r2SCAN meta-GGA predicts that Ru2SnP (space group Pmmn) has a Vzz(P) of 2.44 ×10²¹ V/m² and an asymmetry parameter η of the P EFG tensor of 0.19.

r2SCAN+rVV10 gives the francium nickel selenide Fr₂Ni₃Se₄ (space group Fmmm) a Vzz(Fr) of -13.0 ×10²¹ V/m², an asymmetry parameter η of the Fr EFG tensor of 0.54, a Vzz(Se) of -2.49 ×10²¹ V/m² and an asymmetry parameter η of the Se EFG tensor of 0.28.

r2SCAN+rVV10 predicts that the calcium tin sulfide CaSn₃S₄ (space group Pm) has a Vzz(Ca) of -1.02 ×10²¹ V/m², an asymmetry parameter η of the Ca EFG tensor of 0.26, a Ca quadrupolar coupling constant CQ (absolute value) of 1.01 MHz and a highest-frequency Ca NQR line of 0.215 MHz.

r2SCAN meta-GGA predicts that Hf₃Pd₂CuAl₃ intermetallic (space group P-62m) has a Vzz(Hf) of 11.5 ×10²¹ V/m², an asymmetry parameter η of the Hf EFG tensor of 0.53, a Hf quadrupolar coupling constant CQ (absolute value) of 938 MHz, a highest-frequency Hf NQR line of 195 MHz, a Vzz(Pd) of 6.87 ×10²¹ V/m² and an asymmetry parameter η of the Pd EFG tensor of 0.00.